With DFT (r2SCAN), we obtain for a Si vacancy–H complex near the Si3N4/Si(001) interface (at a depth of 1.2 Å in the Si from interface 1) (remark: one site in one model; includes a wider rearrangement of the stack; the carrier is trapped on other atoms nearby; not checked against measurements) a binding energy (positive if bound) relative to interstitial H 8.5 Å into the Si (Fermi level at mid-gap of Si) of 3.01 eV and a binding energy (positive if bound) relative to interstitial H 8.5 Å into the Si (Fermi level at the CBM of Si) of 3.11 eV.